Simulation summary

Ba3SrO4 (space group No. 221)
functional: r2SCAN meta-GGA
remark: has imaginary modes
clamped-ion dielectric permittivity ε(∞): 3.80
n: 1.95
double refraction: 0.000
below-gap reflectance: 0.104
αe: 18.8 Å³ per formula unit
highest polar LO phonon frequency: 423 cm-1

YBiO3 (space group R3c)
functional: HSE06 hybrid DFT
clamped-ion dielectric permittivity ε(∞): 4.61
n: 2.15
double refraction: 0.030
below-gap reflectance: 0.133
αe: 10.4 Å³ per formula unit

Ca5Si2N6 (space group No. 12)
functional: HSE06 hybrid DFT
clamped-ion dielectric permittivity ε(∞): 4.46
n: 2.11
double refraction: 0.068
below-gap reflectance: 0.128
αe: 23.5 Å³ per formula unit

Na3BS3 (space group No. 15)
functional: HSE06 hybrid DFT
clamped-ion dielectric permittivity ε(∞): 3.42
n: 1.85
double refraction: 0.162
below-gap reflectance: 0.089
αe: 15.3 Å³ per formula unit

Ag2HgSiTe2Se2 (space group C2)
functional: r2SCAN and r2SCAN+rVV10
clamped-ion dielectric permittivity ε(∞): 9.89
ionic permittivity: 6.10
n: 3.14
double refraction: 0.085
below-gap reflectance: 0.268
αe: 39.4 Å³ per formula unit

BaMoF7 (space group No. 11)
functional: r2SCAN+U and HSE06
remark: has imaginary modes
clamped-ion dielectric permittivity ε(∞): 2.50
n: 1.58
double refraction: 0.034
below-gap reflectance: 0.051
αe: 10.3 Å³ per formula unit
highest polar LO phonon frequency: 667 cm-1

BiInS (space group No. 12)
functional: r2SCAN and r2SCAN+rVV10
clamped-ion dielectric permittivity ε(∞): 10.1
ionic permittivity: 3.77
n: 3.17
double refraction: 0.592
below-gap reflectance: 0.271
αe: 16.1 Å³ per formula unit

LaY15O24 (space group No. 5)
functional: HSE06 hybrid DFT
clamped-ion dielectric permittivity ε(∞): 3.57
n: 1.89
double refraction: 0.002
below-gap reflectance: 0.095
αe: 66.7 Å³ per formula unit

Ga2AlCrO6 (space group No. 146)
functional: r2SCAN+U and HSE06
clamped-ion dielectric permittivity ε(∞): 3.94
ionic permittivity: 8.12
n: 1.99
double refraction: 0.025
below-gap reflectance: 0.109
αe: 11.1 Å³ per formula unit

CuAlGeSe4 (space group No. 82)
functional: r2SCAN meta-GGA
clamped-ion dielectric permittivity ε(∞): 8.27
ionic permittivity: 2.16
n: 2.88
double refraction: 0.080
below-gap reflectance: 0.234
αe: 27.7 Å³ per formula unit

VPS4 (space group No. 12)
functional: HSE06 hybrid DFT
clamped-ion dielectric permittivity ε(∞): 6.22
n: 2.49
double refraction: 0.732
below-gap reflectance: 0.183
αe: 18.7 Å³ per formula unit

Ca2ThSi8O20 (space group No. 97)
functional: r2SCAN meta-GGA
clamped-ion dielectric permittivity ε(∞): 2.63
ionic permittivity: 4.15
n: 1.62
double refraction: 0.013
below-gap reflectance: 0.056
αe: 35.3 Å³ per formula unit
experiment: refractive index = 1.568 (ekanite, single crystal, at 589 nm, along c, natural crystalline, non-metamict)

SiSb (space group C2/m)
functional: r2SCAN and r2SCAN+rVV10
clamped-ion dielectric permittivity ε(∞): 12.5
ionic permittivity: 0.28
n: 3.54
double refraction: 0.323
below-gap reflectance: 0.313
αe: 10.6 Å³ per formula unit

half-Heusler LiCdAs (space group No. 216)
functional: r2SCAN meta-GGA
clamped-ion dielectric permittivity ε(∞): 11.6
ionic permittivity: 7.68
n: 3.41
double refraction: 0.000
below-gap reflectance: 0.298
αe: 11.5 Å³ per formula unit

CaSiO3 (space group No. 11)
functional: HSE06 hybrid DFT
clamped-ion dielectric permittivity ε(∞): 2.66
n: 1.63
double refraction: 0.009
below-gap reflectance: 0.057
αe: 5.56 Å³ per formula unit
experiment: CaSiO3 (phase not stated): refractive index = 1.62; CaSiO3 (wollastonite, P-1): size of the birefringence = 0.014 (single crystal, at 589 nm)

Ba2SrCaTe4 (space group P2/m)
functional: HSE06 hybrid DFT
clamped-ion dielectric permittivity ε(∞): 5.47
n: 2.34
double refraction: 0.012
below-gap reflectance: 0.161
αe: 44.2 Å³ per formula unit